DFT results

r²SCAN gives LaInSn6 (space group P4/mmm) a volume of 27 Å³ per atom.
r²SCAN+rVV10 predicts that potassium lithium uranium selenide (KLi3U2Se6) (space group C2/m, monoclinic) has a volume of 25 Å³ per atom.
r²SCAN+U gives NiPO4 (nickel(III) phosphate) (space group P21/c, monoclinic) a volume of 15 Å³ per atom.
r²SCAN+rVV10 predicts that Cs5Se2I (space group I4/mcm, tetragonal) has a volume of 45 Å³ per atom.